First-principles data

[r²SCAN+rVV10 with PBEsol's Born charges and ε∞] (Y, Cl) co-doped rutile TiO2 with 2 Y replacing Ti and 2 Cl replacing O in 8 formula units, lowest arrangement found, stress-free, space group Imma, the ideal rutile cell's axes a ≤ b, single domain at 0 K and fixed strain (remark: this method missed its lab check; undoped rutile TiO2 comes out much too soft): large-signal permittivity along b over ±1 MV/cm = 68.2, ΔP_b from 0 to 1 MV/cm (E ∥ b) = 5.95 μC/cm², energy-storage density W at E = 1 MV/cm (E ∥ b) = 2.90 J/cm³
[transition-state theory on r²SCAN+rVV10] a-SiO2 (4.1 OH/nm²), reaction O-H* + InCp → O-In* + CpH (InCp = (cyclopentadienyl)indium) at a full inhibitor layer of (dimethylamino)trimethylsilane (bound by SiMe3(NMe2) + H* → SiC3H9* + C2H7N; 2.8 per nm²), less one molecule per cell,, 1.45 nm² cell, gas at 10 Pa (remark: not checked against measurements; one patch of a glass that a learned potential made; the slab has a lower form; with estimated vibrations): k_B T² d ln k/dT for the reaction from the adsorbed state at 250 °C = 0.77 eV, log₁₀ of the Arrhenius prefactor for the surface reaction starting from the adsorbed state, in s⁻¹, at 250 °C = 12.8, decadic logarithm of the rate coefficient in s⁻¹ for reaction out of the adsorbed state at 250 °C = 5.4, log10 of the back-reaction rate constant in s⁻¹ at 250 °C = 7.4, Arrhenius activation energy for desorption of the gaseous product at 250 °C = 0.39 eV, log10 of the product desorption prefactor in s⁻¹ (250 °C) = 15.8
[r²SCAN] amorphous In-Ga-Zn oxide (In:Ga:Zn = 2:1:3), Zn atom (bonded to 6 O; 2.50 Å from the defect) at interstitial H (charge -1; as a hydroxyl; nearest metals Zn at 2.5 Å, Zn at 2.5 Å, Zn at 2.6 Å, In at 2.7 Å and In at 2.7 Å) (remark: such values missed their lab check; a learned potential made the glass; metals trap two of the electrons, and in HSE06 such forms are almost never as stable as charge +1; includes a lasting rearrangement of the glass): C_Q (e²qQ/h) of ⁶⁷Zn = -11.1 MHz, quadrupolar asymmetry = 0.41
[r²SCAN-D4//ωB97X-D3(BJ)] gaseous MoCl3(PMe3), name: trichloro(trimethylphosphine)molybdenum (remark: not checked against measurements; a ground state's spin is unsure): vertical IP = 6.85 eV, adiabatic ionisation energy = 6.36 eV, EA_vert = 0.96 eV, adiabatic electron affinity E_ea = 2.03 eV
[rev-vdW-DF2] SiH2Cl2* → SiH2Cl* + Cl* on Si-terminated C54-TiSi2(111) with preadsorbed N(CH3)2 at 3.7 nm⁻², 1.36 nm² cell (remark: this method missed its lab check on clean surfaces' barriers; an adsorbed state may be short-lived; it may split as it lands; the layer rearranges into a higher form than its reference, and a lower one may exist): E_a from the adsorbed reactant = 1.00 eV
[RPBE//rev-vdW-DF2] reaction C6H6* → CHCHCHCHCHCH* on Co(0001): apparent activation energy relative to the gas-phase reactant = 1.26 eV
[r²SCAN] monoclinic Ga2O3, Pt substitutional on Ga (PtGa), on the Ga site with 6 O neighbours at a mean 2.00 Å, net spin 1 μB at charge 0 and 0 μB at charge -1 (remark: one charge would lose its carrier to a band; from an extrapolated curve; such values missed their lab check): structural relaxation energy of the q = -1 state from the atomic positions of the q = 0 state = 1.03 eV, Huang–Rhys factor in charge state -1, starting from the geometry of charge state 0 = 29
[r²SCAN-D4//ωB97X-D3(BJ)] gas-phase dissociative electron attachment e⁻ + ZrEtCl3 → ZrCl3 + C2H5⁻ (remark: not checked against measurements): thermodynamic threshold (T = 0 K) = 3.08 eV
[rev-vdW-DF2] CH3 adsorbed on the Co/Si-terminated CoSi(100) surface (remark: this method missed its lab check): chemisorption or physisorption energy (negative if bound) = -2.30 eV, formation energy ΔE_f with respect to gaseous CH4 and H2 = 0.16 eV
[r²SCAN+rVV10] SiO2 on Si(001), Si dangling bond (backed by three Si, a model of the Pb1 centre) near the interface, 0.6 Å into the Si from interface 2, total charge 0, reaction: Si-H + H2O → Si-OH + H2 (remark: one path at one site in one model; not checked against measurements): initial-state energy relative to the isolated neutral passivated site and gas-phase H2O = -0.24 eV, E(TS) w.r.t. isolated passivated site (q = 0) + gas-phase H2O = 1.26 eV
[CCSD(T)//ωB97X-D3(BJ)] H atom elimination from GaHBr2 upon gas-phase electron capture to leave the GaBr2⁻ anion (remark: not checked against measurements): thermodynamic threshold (T = 0 K) = 0.06 eV
[r²SCAN] RhPb2 [I4/mcm], r2SCAN structure: average carrier speed at the Fermi level = 6.53 ×10⁵ m/s